First-principles data

| formula | case | functional | remark | harmonic frequency [cm^-1] |
|---|---|---|---|---|
| α-cristobalite SiO2(101) with a single-silanol density of 4.9 nm⁻² | band of the bend of OH bonded to Si (mixed with the motion of the slab's own bonds; one mode per cell) at the reacting site before the step O-MoCl4* + H2O → O-MoCl3(OH)* + HCl (earlier: MoCl5 binds at O-H and loses Cl as HCl), 1.6 nm² cell | rev-vdW-DF2 | such values missed their lab check in r2SCAN+rVV10 | 969 |
| clean, 2×1-reconstructed (001) face of silicon | band of the wag of GeH2 bonded to Ge and Si (one mode per cell) at the reacting site after the step Ge2H6(g) → Ge2H5* + H* (at neighbouring atoms of two dimers in one row (bare Si and bare Si)), 2.4 nm² cell | rev-vdW-DF2 | the product may have lower forms | 571 |